DFT results

Crystal & Space group & Case & Theory & Remark & Electron work function [eV] \\
\hline
hexagonal AuCr₄GeC₂ & P-6m2 & (11-20)-oriented surface, 4.3-Å-thick slab & DFT (PBEsol) & - & 4.4 \\
Mg3RhCu2In3 & - & (10-10) film, about 13 Å thick (on the ordered crystal's own axes), with Ga for the outermost In & vdW-DF3-opt2 & - & 4.1 \\
tetragonal Y₃Mg₂Ca & P4/mmm & (110)-oriented surface, 7.9-Å-thick slab & r2SCAN meta-GGA & - & 3.3 \\
monoclinic Ti₆CN₃ & P2₁/m & (100)-oriented surface, 8.0-Å-thick slab & SCAN+rVV10 & - & 3.4 \\
Sn₂Ca₂AsP & - & (110)-oriented slab, ca. 12 Å thick, outermost calcium exchanged for strontium & DFT (PBEsol) & - & 3.6 \\
orthorhombic Cu₂Ni₃Co & Pmn2₁ & (100)-oriented surface, 6.2-Å-thick slab & HSE06 hybrid DFT & doubtful & 4.3 \\
MnFeAl & P4/nmm & (100) surface, 7.0 Å film & rev-vdW-DF2 & - & 4.0 \\
tetragonal Al₄Ti₂Y & I4/mmm & (100)-oriented surface, 10.3-Å-thick slab & HSE06 hybrid DFT & - & 4.4 \\
Sc6Sn2O & - & (0001) film, about 10 Å thick (on the ordered crystal's own axes) & optB88-vdW & - & 4.1 \\
Sn₂Hf₆Ge & - & (10-10)-oriented slab, thickness ≈ 13 Å, indices referred to the ordered cell, In substituted for the outermost Sn & r2SCAN meta-GGA & - & 4.1 \\
monoclinic Pd₂Pt₄V & C2/m & (110)-oriented surface, 7.0-Å-thick slab & DFT (PBEsol) & - & 5.2 \\
Mg4Sc5Ni & P4/mmm & (101) surface, 12.6 Å film & r2SCAN meta-GGA & - & 3.4 \\